Calculated properties

1. intermetallic BaCaSn in Pnma, (001) surface, 9.6 Å film: HSE06 surface energy 0.56 J/m2
2. intermetallic Cr4Fe in C2/m, (010) surface, 8.0 Å film: MEAM (force field) surface energy 2.27 J/m2
3. intermetallic YPdGa2 in Cmcm, (010) surface, 10.0 Å film: PBEsol surface energy 1.29 J/m2
4. intermetallic HfZrBi in Pnma, (001) surface, 14.2 Å film: HSE06 (remark: doubtful: it includes the strain energy of another functional's geometry) surface energy 1.49 J/m2
5. Cd3Hg2SeTe4 in Imm2, (100) surface, 6.8 Å film: vdW-DF3-opt2 (remark: doubtful: it includes the strain energy of another functional's geometry) surface energy 0.32 J/m2
6. mercury arsenide HgAs2 in P-3m1, (11-20) surface, 11.1 Å film: vdW-DF3-opt2 (remark: doubtful: it includes the strain energy of another functional's geometry) surface energy 0.40 J/m2
7. RhGeTe in Pbca, (010) surface, 9.6 Å film: r2SCAN surface energy 1.07 J/m2
8. intermetallic Mn2FeGa in Fm-3m, (110) surface, 6.1 Å film: HSE12 (remark: doubtful: it includes the strain energy of another functional's geometry) surface energy 1.03 J/m2
9. titanium monoarsenide in P213, (001) surface, 12.5 Å film: r2SCAN surface energy 1.12 J/m2
10. InGaSb2 in Pmc21, (110) surface, 11.6 Å film: HSE06 (remark: doubtful: it includes the strain energy of another functional's geometry) surface energy 0.38 J/m2
11. B19 TiPd, (100) surface, 9.1 Å film: EAM (force field) surface energy 1.39 J/m2
12. intermetallic Ir3Ni in P4/mmm, (110) surface, 7.6 Å film: r2SCAN surface energy 3.13 J/m2